DFT results

- Nb₁₂MnAl₃ in No. 47: r2SCAN Fermi-level DOS projected onto Nb 4d orbitals (per eV per Nb atom) 1.08, Fermi-level DOS projected onto Mn 3d orbitals (per eV per Mn atom) 0.49, Fermi-level DOS projected onto Al 3p orbitals (per eV per Al atom) 0.26
- Ba4SnGe in C2/c: r2SCAN Fermi-level DOS projected onto Ba 5d orbitals (per eV per Ba atom) 0.30, Fermi-level DOS projected onto Sn 5s orbitals (per eV per Sn atom) 0.011, Fermi-level DOS projected onto Sn 5p orbitals (per eV per Sn atom) 0.25, Fermi-level DOS projected onto Ge 4s orbitals (per eV per Ge atom) 0.010, Fermi-level DOS projected onto Ge 4p orbitals (per eV per Ge atom) 0.35
- TiCo₅Ga₂ in No. 139: r2SCAN Fermi-level DOS projected onto Ti 3d orbitals (per eV per Ti atom) 0.48, Fermi-level DOS projected onto Co 3d orbitals (per eV per Co atom) 0.38, Fermi-level DOS projected onto Ga 4s orbitals (per eV per Ga atom) 0.029, Fermi-level DOS projected onto Ga 4p orbitals (per eV per Ga atom) 0.13
- Pt₆AlGe in No. 123: r2SCAN Fermi-level DOS projected onto Pt 5d orbitals (per eV per Pt atom) 0.61, Fermi-level DOS projected onto Al 3p orbitals (per eV per Al atom) 0.012, Fermi-level DOS projected onto Ge 4s orbitals (per eV per Ge atom) 0.001, Fermi-level DOS projected onto Ge 4p orbitals (per eV per Ge atom) 0.018
- Co₂ZnGa in No. 139: r2SCAN Fermi-level DOS projected onto Co 3d orbitals (per eV per Co atom) 0.90, Fermi-level DOS projected onto Zn 3d orbitals (per eV per Zn atom) 0.030, Fermi-level DOS projected onto Ga 4s orbitals (per eV per Ga atom) 0.018, Fermi-level DOS projected onto Ga 4p orbitals (per eV per Ga atom) 0.14
- Pd₁₄AuSn in No. 38: r2SCAN Fermi-level DOS projected onto Pd 4d orbitals (per eV per Pd atom) 1.24, Fermi-level DOS projected onto Au 5d orbitals (per eV per Au atom) 0.18, Fermi-level DOS projected onto Sn 5s orbitals (per eV per Sn atom) 0.12, Fermi-level DOS projected onto Sn 5p orbitals (per eV per Sn atom) 0.26
- La3RhSn in Pnma: r2SCAN Fermi-level DOS projected onto La 5d orbitals (per eV per La atom) 0.83, Fermi-level DOS projected onto La 4f orbitals (per eV per La atom) 0.077, Fermi-level DOS projected onto Rh 4d orbitals (per eV per Rh atom) 0.14, Fermi-level DOS projected onto Sn 5s orbitals (per eV per Sn atom) 0.018, Fermi-level DOS projected onto Sn 5p orbitals (per eV per Sn atom) 0.33
- Ca₂FeIr₄Si₃ in No. 115: r2SCAN Fermi-level DOS projected onto Ca 3d orbitals (per eV per Ca atom) 0.21, Fermi-level DOS projected onto Fe 3d orbitals (per eV per Fe atom) 0.53, Fermi-level DOS projected onto Ir 5d orbitals (per eV per Ir atom) 0.25, Fermi-level DOS projected onto Si 3p orbitals (per eV per Si atom) 0.23
- Sc₃Ni₂In₃ in No. 189: r2SCAN Fermi-level DOS projected onto Sc 3d orbitals (per eV per Sc atom) 0.70, Fermi-level DOS projected onto Ni 3d orbitals (per eV per Ni atom) 0.27, Fermi-level DOS projected onto In 5s orbitals (per eV per In atom) 0.026, Fermi-level DOS projected onto In 5p orbitals (per eV per In atom) 0.37
- ordered W₀.₅Mo₀.₅B in No. 109: r2SCAN Fermi-level DOS projected onto W 5d orbitals (per eV per W atom) 0.46, Fermi-level DOS projected onto Mo 4d orbitals (per eV per Mo atom) 0.55, Fermi-level DOS projected onto B 2p orbitals (per eV per B atom) 0.077
- CuGeP₂ in No. 122: r2SCAN Fermi-level DOS projected onto Cu 3d orbitals (per eV per Cu atom) 0.45, Fermi-level DOS projected onto Ge 4s orbitals (per eV per Ge atom) 0.022, Fermi-level DOS projected onto Ge 4p orbitals (per eV per Ge atom) 0.13, Fermi-level DOS projected onto P 3p orbitals (per eV per P atom) 0.70
- Ag₃NpCl₈ in No. 166: r²SCAN+rVV10 Fermi-level DOS projected onto Ag 4d orbitals (per eV per Ag atom) 1.11, Fermi-level DOS projected onto Np 6d orbitals (per eV per Np atom) 0.078, Fermi-level DOS projected onto Np 5f orbitals (per eV per Np atom) 0.38, Fermi-level DOS projected onto Cl 3p orbitals (per eV per Cl atom) 0.54
- Mg2AgGe in P4/mmm: r2SCAN Fermi-level DOS projected onto Ag 4d orbitals (per eV per Ag atom) 0.027, Fermi-level DOS projected onto Ge 4s orbitals (per eV per Ge atom) 0.052, Fermi-level DOS projected onto Ge 4p orbitals (per eV per Ge atom) 0.44
- SrCaNi2In4 in Amm2: r2SCAN Fermi-level DOS projected onto Sr 4d orbitals (per eV per Sr atom) 0.36, Fermi-level DOS projected onto Ca 3d orbitals (per eV per Ca atom) 0.29, Fermi-level DOS projected onto Ni 3d orbitals (per eV per Ni atom) 0.43, Fermi-level DOS projected onto In 5s orbitals (per eV per In atom) 0.049, Fermi-level DOS projected onto In 5p orbitals (per eV per In atom) 0.39
- Ti₃AlB₄ in No. 47: r2SCAN Fermi-level DOS projected onto Ti 3d orbitals (per eV per Ti atom) 0.71, Fermi-level DOS projected onto Al 3p orbitals (per eV per Al atom) 0.087, Fermi-level DOS projected onto B 2p orbitals (per eV per B atom) 0.077
- Ni₅Al₃ in No. 55: r2SCAN Fermi-level DOS projected onto Ni 3d orbitals (per eV per Ni atom) 0.58, Fermi-level DOS projected onto Al 3p orbitals (per eV per Al atom) 0.27
- V₂Pd₉Al in No. 123: r2SCAN Fermi-level DOS projected onto V 3d orbitals (per eV per V atom) 1.15, Fermi-level DOS projected onto Pd 4d orbitals (per eV per Pd atom) 0.41, Fermi-level DOS projected onto Al 3p orbitals (per eV per Al atom) 0.14
- V4Mn2Fe3 in P-3m1: r2SCAN Fermi-level DOS projected onto V 3d orbitals (per eV per V atom) 0.45, Fermi-level DOS projected onto Mn 3d orbitals (per eV per Mn atom) 0.33, Fermi-level DOS projected onto Fe 3d orbitals (per eV per Fe atom) 0.28
- HfZrCoIr in No. 216: r2SCAN Fermi-level DOS projected onto Hf 5d orbitals (per eV per Hf atom) 0.53, Fermi-level DOS projected onto Zr 4d orbitals (per eV per Zr atom) 0.63, Fermi-level DOS projected onto Co 3d orbitals (per eV per Co atom) 0.16, Fermi-level DOS projected onto Ir 5d orbitals (per eV per Ir atom) 0.23
- Sc₄C₂SbS in No. 187: r2SCAN Fermi-level DOS projected onto Sc 3d orbitals (per eV per Sc atom) 0.22, Fermi-level DOS projected onto C 2p orbitals (per eV per C atom) 0.011, Fermi-level DOS projected onto Sb 5s orbitals (per eV per Sb atom) 0.012, Fermi-level DOS projected onto Sb 5p orbitals (per eV per Sb atom) 0.29, Fermi-level DOS projected onto S 3p orbitals (per eV per S atom) 0.009
- Sc₃PtC in No. 221: r2SCAN Fermi-level DOS projected onto Sc 3d orbitals (per eV per Sc atom) 0.93, Fermi-level DOS projected onto Pt 5d orbitals (per eV per Pt atom) 0.19, Fermi-level DOS projected onto C 2p orbitals (per eV per C atom) 0.060
- LaMnSi₂ in No. 11: r2SCAN Fermi-level DOS projected onto La 5d orbitals (per eV per La atom) 0.59, Fermi-level DOS projected onto La 4f orbitals (per eV per La atom) 0.083, Fermi-level DOS projected onto Mn 3d orbitals (per eV per Mn atom) 0.68, Fermi-level DOS projected onto Si 3p orbitals (per eV per Si atom) 0.16
- MnIr₂ in No. 8: r2SCAN Fermi-level DOS projected onto Mn 3d orbitals (per eV per Mn atom) 0.35, Fermi-level DOS projected onto Ir 5d orbitals (per eV per Ir atom) 0.69
- Hf₂ZrCu₄Ge₄ in No. 71: r2SCAN Fermi-level DOS projected onto Hf 5d orbitals (per eV per Hf atom) 0.98, Fermi-level DOS projected onto Zr 4d orbitals (per eV per Zr atom) 1.06, Fermi-level DOS projected onto Cu 3d orbitals (per eV per Cu atom) 0.094, Fermi-level DOS projected onto Ge 4s orbitals (per eV per Ge atom) 0.018, Fermi-level DOS projected onto Ge 4p orbitals (per eV per Ge atom) 0.14
- TiVZn₄ in No. 123: r2SCAN Fermi-level DOS projected onto Ti 3d orbitals (per eV per Ti atom) 0.64, Fermi-level DOS projected onto V 3d orbitals (per eV per V atom) 0.69, Fermi-level DOS projected onto Zn 3d orbitals (per eV per Zn atom) 0.008
- Rb₂AgCuCl₆ in No. 139: r²SCAN+U+rVV10 Fermi-level DOS projected onto Ag 4d orbitals (per eV per Ag atom) 0.38, Fermi-level DOS projected onto Cu 3d orbitals (per eV per Cu atom) 0.17, Fermi-level DOS projected onto Cl 3p orbitals (per eV per Cl atom) 0.17
- Sc₄Co₂Ru in No. 166: r2SCAN Fermi-level DOS projected onto Sc 3d orbitals (per eV per Sc atom) 0.71, Fermi-level DOS projected onto Co 3d orbitals (per eV per Co atom) 0.56, Fermi-level DOS projected onto Ru 4d orbitals (per eV per Ru atom) 0.34
- YZnGa in No. 44: r2SCAN Fermi-level DOS projected onto Y 4d orbitals (per eV per Y atom) 1.17, Fermi-level DOS projected onto Zn 3d orbitals (per eV per Zn atom) 0.019, Fermi-level DOS projected onto Ga 4s orbitals (per eV per Ga atom) 0.007, Fermi-level DOS projected onto Ga 4p orbitals (per eV per Ga atom) 0.29
- La2MgPd4Ga3 in P-4m2: r2SCAN Fermi-level DOS projected onto La 5d orbitals (per eV per La atom) 0.95, Fermi-level DOS projected onto La 4f orbitals (per eV per La atom) 0.11, Fermi-level DOS projected onto Pd 4d orbitals (per eV per Pd atom) 0.25, Fermi-level DOS projected onto Ga 4s orbitals (per eV per Ga atom) 0.060, Fermi-level DOS projected onto Ga 4p orbitals (per eV per Ga atom) 0.75
- PaUSbN₂ in No. 107: r2SCAN Fermi-level DOS projected onto N 2p orbitals (per eV per N atom) 0.007
- Sr₆AgIn₃ in No. 11: r2SCAN Fermi-level DOS projected onto Sr 4d orbitals (per eV per Sr atom) 0.36, Fermi-level DOS projected onto Ag 4d orbitals (per eV per Ag atom) 0.024, Fermi-level DOS projected onto In 5s orbitals (per eV per In atom) 0.030, Fermi-level DOS projected onto In 5p orbitals (per eV per In atom) 0.25
- La₂Mg₃Sn₄ in No. 64: r2SCAN Fermi-level DOS projected onto La 5d orbitals (per eV per La atom) 0.44, Fermi-level DOS projected onto La 4f orbitals (per eV per La atom) 0.12, Fermi-level DOS projected onto Sn 5s orbitals (per eV per Sn atom) 0.040, Fermi-level DOS projected onto Sn 5p orbitals (per eV per Sn atom) 0.54